Calculated properties

At the DFT (r2SCAN) level, orthorhombic BaSrCu2O4 [Amm2] shows a C44 of 15.4 GPa, a C55 of 63.1 GPa and a C66 of 35.3 GPa.

According to r2SCAN+U, orthorhombic Sr2YCu2CoO7 [Fmmm] has a Cu-site V_zz of -9.61 ×10²¹ V/m², a quadrupole asymmetry parameter for copper of 0.04, a magnitude of the Cu quadrupole coupling constant of 51.1 MHz, a frequency of the uppermost Cu NQR line of 25.6 MHz, a Co-site V_zz of 6.34 ×10²¹ V/m² and a quadrupole asymmetry parameter for cobalt of 0.57.